compound; case; functional; remark; result
clean (110)-oriented NiAl surface; "surface Ni atom (bonded to 6 Al and 4 Ni, and to C of the adsorbate; 0.1 Å above the adsorbate-free surface's top heavy atom) beside intact adsorbed Co(CO)3(NO), coverage 1.08 × 10¹⁴ cm⁻²"; PBEsol ΔSCF on r²SCAN+rVV10 geometries; its lab check passed, but had no case like this; "core-level Ni 2p3/2 binding energy (from the Fermi level, calibrated to one measured line) 853.16 eV; core-level Ni 2p3/2 binding-energy shift (relative to the substrate's own line) 0.29 eV"
bare NiSi (010) substrate (Pnma axes, b < a, c); "surface Ni atom (bonded to 4 Si, and to Cl of the adsorbate; 0.3 Å above the adsorbate-free surface's top heavy atom) beside intact adsorbed HfCl4, coverage 0.89 × 10¹⁴ cm⁻²"; r²SCAN ΔSCF on r²SCAN+rVV10 geometries; "its lab check passed, but had no case like this; the thin slab distorts; the surface is metastable, as it has a lower form; its calibration, in a metal, may not carry over"; core-level Ni 2p3/2 binding energy (from the Fermi level, calibrated to one measured line) 852.90 eV
gaseous tetrakis(trifluorophosphine)nickel (Ni(PF3)4); Ni atom (bonded to 4 P), molecule in vacuo; RPBE ΔSCF on r²SCAN+rVV10 geometries; "its lab check passed, but lacked some of these elements; its calibration, in a metal, may not carry over; less sure for a transition metal in a compound"; core-level Ni 2p3/2 binding energy (from the vacuum level, calibrated to one measured line) 861.73 eV